First-principles data

With r2SCAN, we obtain for a beryllium–vacancy defect pair (Be_Ga–v_As) in CuAu-I ordered In0.5Ga0.5As (alternating In and Ga (001) planes (real alloy largely random), charge state 0) (remark: such values missed their lab check, which had only other elements; one k-point can split like atoms by about 0.3 eV) an initial-state In 3d core-level binding-energy shift relative to the perfect crystal, averaged over 2 atoms 3.1 Å from the defect center of 0.32 eV, a Ga 2p E_B(defective) − E_B(pristine) in the initial-state picture for an atom 3.9 Å from the defect centre of 0.51 eV, an initial-state Ga 2p core-level binding-energy shift relative to the perfect crystal, averaged over 2 atoms 4.2 Å from the defect center of 0.00 eV, an initial-state In 3d core-level binding-energy shift relative to the perfect crystal, averaged over 2 atoms 4.9 Å from the defect center of -0.02 eV and a Ga 2p E_B(defective) − E_B(pristine) in the initial-state picture for an atom 5.0 Å from the defect centre of -0.11 eV.